1. gas-phase ion-pair formation e⁻ + CuCp(NMe3) → CuCp⁻ + NMe3⁺ + e⁻: r²SCAN-D4//ωB97X-D3(BJ) (remark: not checked against measurements; a structure keeps a stray imaginary mode) minimum energy thermochemically required for the reaction at 0 K 8.20 eV
2. gas-phase dissociative ionization e⁻ + BMe(NH3) → BMe + NH3⁺ + 2 e⁻: ωB97M-V//ωB97X-D3(BJ) (remark: not checked against measurements) minimum energy thermochemically required for the reaction at 0 K 10.42 eV